DFT results

## Fe-Ir compound Fe₅Ir₇ (Cmmm, No. 65)
phonons alone in PBEsol, with the spins held in order, at 300 K results
phonon-limited mean free path of electrons at 300 K: 3.8 nm
phonon-limited resistivity at 300 K: 30.12 μΩ cm

## C15 HfFe2 (Fd-3m)
phonons alone in PBEsol, with the spins held in order, at 300 K results
phonon-limited mean free path of electrons at 300 K: 6.0 nm
phonon-limited resistivity at 300 K: 19.90 μΩ cm

## iron monoboride (I4₁/amd, No. 141)
phonons alone in PBEsol, with the spins held in order, at 300 K results
phonon-limited mean free path of electrons at 300 K: 10.7 nm
phonon-limited resistivity at 300 K: 25.57 μΩ cm
lab value: FeB (Pnma): resistivity = 80 μΩ cm (293 K)

## Fe-Co compound Fe₃Co₂ (R3̄m, No. 166)
phonons alone in PBEsol, with the spins held in order, at 300 K results
phonon-limited mean free path of electrons at 300 K: 59.3 nm
phonon-limited resistivity at 300 K: 2.47 μΩ cm

## Nb-Fe-Ga compound Nb₂Fe₃Ga (P6₃/mmc, No. 194)
phonons alone in PBEsol, with the spins held in order, at 300 K results
phonon-limited mean free path of electrons at 300 K: 1.6 nm
phonon-limited resistivity at 300 K: 167.78 μΩ cm

## Fe-Ir compound FeIr₃ (Pm3̄m, No. 221)
phonons alone in PBEsol, with the spins held in order, at 300 K results
phonon-limited mean free path of electrons at 300 K: 3.8 nm
phonon-limited resistivity at 300 K: 20.17 μΩ cm

## As2 Mn1 O2 Sr2 Zn2 (I4/mmm, No. 139)
phonons alone in PBEsol, with the spins held in order, at 300 K results
phonon-limited mean free path of electrons at 300 K: 9.3 nm
phonon-limited resistivity at 300 K: 83.86 μΩ cm

## Fe-Pt compound Fe₃Pt₁₃ (Amm2, No. 38)
phonons alone in PBEsol, with the spins held in order, at 300 K results
phonon-limited mean free path of electrons at 300 K: 6.4 nm
phonon-limited resistivity at 300 K: 28.18 μΩ cm

## diiron silicide (P3̄m1, No. 164)
phonons alone in PBEsol, with the spins held in order, at 300 K results
phonon-limited mean free path of electrons at 300 K: 8.3 nm
phonon-limited resistivity at 300 K: 25.22 μΩ cm

## Fe7Ni2 (P-3m1)
phonons alone in PBEsol, with the spins held in order, at 300 K results
phonon-limited mean free path of electrons at 300 K: 35.0 nm
phonon-limited resistivity at 300 K: 5.84 μΩ cm

## Y-Fe-Co compound YFeCo (Imma, No. 74)
phonons alone in PBEsol, with the spins held in order, at 300 K results
phonon-limited mean free path of electrons at 300 K: 8.3 nm
phonon-limited resistivity at 300 K: 26.88 μΩ cm

## Fe2Co2Ge (R-3m)
phonons alone in PBEsol, with the spins held in order, at 300 K results
phonon-limited mean free path of electrons at 300 K: 16.4 nm
phonon-limited resistivity at 300 K: 7.59 μΩ cm

## Th-Co-Ni compound ThCo₂Ni₃ (Cmmm, No. 65)
phonons alone in PBEsol, with the spins held in order, at 300 K results
phonon-limited mean free path of electrons at 300 K: 7.0 nm
phonon-limited resistivity at 300 K: 26.71 μΩ cm

## Sc-Fe-Al compound Sc₂Fe₃Al (P6₃/mmc, No. 194)
phonons alone in PBEsol, with the spins held in order, at 300 K results
phonon-limited mean free path of electrons at 300 K: 2.8 nm
phonon-limited resistivity at 300 K: 119.07 μΩ cm

## Gd-Ni compound GdNi (Cmcm, No. 63)
phonons alone in PBEsol, with the spins held in order, at 300 K results
phonon-limited mean free path of electrons at 300 K: 5.7 nm
phonon-limited resistivity at 300 K: 21.88 μΩ cm

## VFe4Co (P4/mmm)
phonons alone in PBEsol, with the spins held in order, at 300 K results
phonon-limited mean free path of electrons at 300 K: 17.0 nm
phonon-limited resistivity at 300 K: 12.51 μΩ cm

## Mn3Pd3Au2 (Cmmm)
phonons alone in PBEsol, with the spins held in order, at 300 K results
phonon-limited mean free path of electrons at 300 K: 37.4 nm
phonon-limited resistivity at 300 K: 11.34 μΩ cm

## TiMnFe4 (F-43m)
phonons alone in PBEsol, with the spins held in order, at 300 K results
phonon-limited mean free path of electrons at 300 K: 5.6 nm
phonon-limited resistivity at 300 K: 22.34 μΩ cm

## Cu₄MnTe₄ (copper manganese telluride) (I4̄2m, No. 121)
phonons alone in PBEsol, with the spins held in order, at 300 K results
phonon-limited mean free path of electrons at 300 K: 6.1 nm
phonon-limited resistivity at 300 K: 61.06 μΩ cm

## Mg-Co-Zn compound MgCoZn (Imma, No. 74)
phonons alone in PBEsol, with the spins held in order, at 300 K results
phonon-limited mean free path of electrons at 300 K: 5.6 nm
phonon-limited resistivity at 300 K: 31.77 μΩ cm